Compound, Space group, Case, Theory, Remark, Result
BaSrTi2O6, Fm-3m, +1.5% biaxial strain in the (001) plane, rigid-ion Morse (force field), -, strain energy Es 3.836 meV/atom; mean in-plane normal stress in the tension-positive convention 3.216 GPa
Zr2PtNiSi4, Pm, -2% biaxial strain in the (001) plane, PET-OMat-S (machine-learned potential), -, strain energy Es 8.455 meV/atom; mean in-plane normal stress in the tension-positive convention -4.372 GPa
Ga2Al2Sb3P, P3m1, -3% biaxial strain in the (0001) plane, PBEsol, -, strain energy Es 20.74 meV/atom; mean in-plane normal stress in the tension-positive convention -4.335 GPa
RuCo3Si4, No. 146, "+2% biaxial strain in the (0001) plane, other dimensions held", MACE-MPA-0 (machine-learned potential), -, strain energy Es 13.59 meV/atom; mean in-plane normal stress in the tension-positive convention 8.917 GPa
ZrTi2VC4, Pmmm, "-3.6% biaxial strain in the (001) plane, other dimensions held", PET-MAD-S 1.6 (machine-learned potential), -, strain energy Es 56.09 meV/atom; mean in-plane normal stress in the tension-positive convention -25.51 GPa
PdNi7Ge4Si4, No. 6, +2.25% biaxial strain in the (001) plane, r²SCAN, doubtful, strain energy Es 7.835 meV/atom
HfCoIr2Si4, No. 6, "+3% biaxial strain in the (001) plane, other dimensions held", PET-MAD-S 1.6 (machine-learned potential), -, strain energy Es 28.93 meV/atom; mean in-plane normal stress in the tension-positive convention 10.12 GPa
Al2PAs, R3m, +1% biaxial strain in the (0001) plane, PET-MAD-S 1.6 (machine-learned potential), -, strain energy Es 2.297 meV/atom; mean in-plane normal stress in the tension-positive convention 1.640 GPa
Zn3S2Se, No. 8, "-2.4% uniaxial strain along [100], other dimensions held", Stillinger-Weber (force field), -, strain energy Es 5.042 meV/atom; longitudinal stress in uniaxial tension (+) or compression (−) -3.231 GPa
InGaScAlO6, Cm, "+3% uniaxial strain along [010], other dimensions held", PET-OMat-S (machine-learned potential), -, strain energy Es 8.768 meV/atom; longitudinal stress in uniaxial tension (+) or compression (−) 7.709 GPa
Mo2SeS3, -, "sheet, -1.6% biaxial strain in its plane", Stillinger-Weber (force field), -, strain energy Es 6.331 meV/atom; average in-plane stress (tensile positive) -2.273 N/m
PtNi3Cu2Al4, No. 156, +1% biaxial strain in the (10-10) plane, PET-OMat-S (machine-learned potential), -, strain energy Es 1.716 meV/atom; mean in-plane normal stress in the tension-positive convention 1.962 GPa
MgSnZn2O4, No. 111, "+1.6% uniaxial strain along [001], other dimensions held", PBEsol, -, strain energy Es 1.178 meV/atom; longitudinal stress in uniaxial tension (+) or compression (−) 2.154 GPa
Ge5Si2C, No. 156, +1% biaxial strain in the (0001) plane, PET-OMat-S (machine-learned potential), -, strain energy Es 2.068 meV/atom; mean in-plane normal stress in the tension-positive convention 1.637 GPa
Ge5Si, No. 44, -2% uniaxial strain along [100], GFN1-xTB (tight binding), -, strain energy Es 3.088 meV/atom; longitudinal stress in uniaxial tension (+) or compression (−) -2.078 GPa
Ba3ZrTi2O9, No. 99, +1% uniaxial strain along [100], PBEsol, -, strain energy Es 0.877 meV/atom; longitudinal stress in uniaxial tension (+) or compression (−) 2.284 GPa